DFT results

GW (G0W0 from PBE) run on B4 ZnO, ε_[11-20] = +2%, uniaxial finished: computed min. direct gap = 1.736 eV [experiment: unstrained ZnO (P63mc): band gap 3.3 eV (298 K)]
DFT (r2SCAN) run on NbTi₅C₃N₃ (Cm), ε_[100] = -0.8%, uniaxial finished: maximum first-shell bond length around carbon = 2.175 Å, ⟨ε_⊥⟩ = 0.181 %
DFT (PBEsol) run on WNbTa₂C₄ (R3m), under +3% shear between [1-100] and [11-20] finished: electronic density of states near the Fermi level (within about 0.2 eV) = 0.347 states/eV per atom, energy difference ΔE with respect to the unstrained lattice = 6.416 meV per atom, shear stress = 6.399 GPa
SevenNet-l3i5 (machine-learned potential) run on InBN2 (R3m) finished: stiffness matrix element C11 = 131.4 GPa, stiffness matrix element C12 = 270.8 GPa, stiffness matrix element C13 = 124.9 GPa, stiffness matrix element C33 = 462.4 GPa, stiffness matrix element C44 = 59.15 GPa